Calculated properties

| Compound | Case | Method | Remark | Effective coordination number CN_eff for cation plane 7, starting from the surface with positive polarization charge | Effective coordination number CN_eff for cation plane 8, starting from the surface with positive polarization charge | Effective coordination number CN_eff for cation plane 9, starting from the surface with positive polarization charge | Effective coordination number CN_eff for cation plane 10, starting from the surface with positive polarization charge |
|---|---|---|---|---|---|---|---|
| (0001)-cut slab of B4 (wurtzite, P63mc) ZnO with 10 cationic layers and vacuum on both sides | 2×2 cell, 1 O²⁻ added on the positive face and 1 O²⁻ removed from the negative face per 36 Å² cell | r2SCAN+rVV10 | not checked against measurements; the relaxation didn't fully converge | 4.0 | 4.0 | 4.0 | 3.2 |